{"compound": "W5Ag2", "space_group": "C2/m", "system": "(110) surface, 13.1 Å film", "method": "HISS", "WF [eV]": 4.64}
{"compound": "(110) ZrRuIrAl surface", "space_group": "F-43m", "system": "film 4.4 angstroms in thickness", "method": "vdW-DF3-opt1", "WF [eV]": 4.40}
{"compound": "PtCu2", "space_group": "I41/amd", "system": "(110) surface, 7.8 Å film", "method": "r2SCAN", "WF [eV]": 4.81}
{"compound": "Co2Ag2Cu", "system": "(001)-cut slab, thickness: approx. 11 Å, indexing: ordered cell, substitution: Ru for outermost Ag", "method": "r2SCAN", "remark": "doubtful", "WF [eV]": 4.83}
{"compound": "(110) Ti2MoCu surface", "space_group": "Fm-3m", "system": "film 6.5 angstroms in thickness", "method": "HSE06", "WF [eV]": 4.37}
{"compound": "(11-20) HfZr2TiN4 surface", "space_group": "P-6m2", "system": "film 7.7 angstroms in thickness", "method": "r²SCAN+SOC", "WF [eV]": 3.84}
{"compound": "Mg6In2N", "space_group": "Fm-3m", "system": "(111) surface, 10.2 Å film", "method": "r²SCAN+D3(BJ)-ATM+SOC", "WF [eV]": 3.84}
{"compound": "Zr4NS", "system": "(110) film, about 8 Å thick ({100} on the underlying tetragonal axes)", "method": "HSE06", "WF [eV]": 3.03}
{"compound": "(100) HfZrZn4 surface", "space_group": "Immm", "system": "film 4.3 angstroms in thickness", "method": "HSE06", "WF [eV]": 4.16}
{"compound": "Ti6C2O", "space_group": "P42/mnm", "system": "(001) surface, 4.6 Å film", "method": "PBEsol", "WF [eV]": 3.59}
{"compound": "(100) Sc2RuZn4 surface", "space_group": "P4/nmm", "system": "film 10.0 angstroms in thickness", "method": "PBEsol", "WF [eV]": 4.09}
{"compound": "(11-20) CaYPt4In2 surface", "space_group": "P-6m2", "system": "film 9.1 angstroms in thickness", "method": "PBEsol", "WF [eV]": 4.00}
{"compound": "(100) Fr2WOCl5 surface", "space_group": "I4mm", "system": "film 3.6 angstroms in thickness", "method": "r2SCAN", "WF [eV]": 4.22}
{"compound": "(001) USb surface", "space_group": "Fm-3m", "system": "film 18.3 angstroms in thickness", "method": "r2SCAN", "remark": "doubtful: the cell isn't fully relaxed", "WF [eV]": 3.75}
{"compound": "(111) AuCu3-type YbIn3 surface", "system": "film 7.9 angstroms in thickness", "method": "r2SCAN", "WF [eV]": 3.73}
{"compound": "(10-10) Mg4Au3In surface", "space_group": "R-3m", "system": "film 6.8 angstroms in thickness", "method": "PBEsol", "remark": "doubtful: the cells may differ in a second way, such as a distortion that only some of them made, so their differences needn't come from the stated change", "WF [eV]": 3.94}
{"compound": "(110) ScZrRuFe surface", "space_group": "F-43m", "system": "film 4.5 angstroms in thickness", "method": "r2SCAN", "WF [eV]": 3.62}
{"compound": "Sc4Ni2GaGe4", "space_group": "C2/m", "system": "(110) surface, 7.6 Å film", "method": "PBEsol", "WF [eV]": 3.36}
{"compound": "CaLa2Te3", "system": "(10-10)-cut slab, ~12 Å slab cut parallel to {211} of the cubic parent structure, with Y occupying the outermost La sites", "method": "r2SCAN", "WF [eV]": 3.55}
{"compound": "GdCrO4", "system": "(110)-cut slab, about 10 Å thick, with selenium in place of the outermost oxygen", "method": "HSE06", "remark": "doubtful", "WF [eV]": 5.81}
{"compound": "(11-20) Hf4GaGeC2 surface", "space_group": "P-6m2", "system": "film 8.2 angstroms in thickness", "method": "r2SCAN", "WF [eV]": 3.39}
{"compound": "Ti2TaIr", "system": "(110)-cut slab, about 9 Å thick, with rhodium in place of the outermost iridium", "method": "BLYP", "WF [eV]": 3.35}
{"compound": "(100) Sc3As2Se surface", "space_group": "Immm", "system": "film 7.6 angstroms in thickness", "method": "PBEsol", "WF [eV]": 3.81}
{"compound": "(10-10) MnGe surface", "space_group": "P6/mmm", "system": "film 15.9 angstroms in thickness", "method": "r2SCAN", "WF [eV]": 4.46}